Simulation summary

At the HSE level, LaAlWO6 [#149] shows a volume per atom of 12.7 Å³ per atom. At the rMS-RPBEl level, InSnBi [#216] shows a volume per atom of 33.5 Å³ per atom. At the SevenNet-l3i5 (machine-learned potential) level, La2IrRu2Ni [C2/m] shows a volume per atom of 18.8 Å³ per atom. At the HSE level, Cs2Cu2Cd2SeS3 [Cm] shows a volume per atom of 28.8 Å³ per atom. At the r²SCAN level, TiMnPtAl [#216] shows a volume per atom of 13.6 Å³ per atom. According to PET-OMAD-S (machine-learned potential), RuRhPtAl3 [#38] has a volume per atom of 13.4 Å³ per atom. According to rev-vdW-DF2, Ca2LaN2 [C2/m] has a volume per atom of 21.9 Å³ per atom. At the MACE-MPA-0 (machine-learned potential) level, Cr4CP3 [#5] shows a volume per atom of 10.7 Å³ per atom.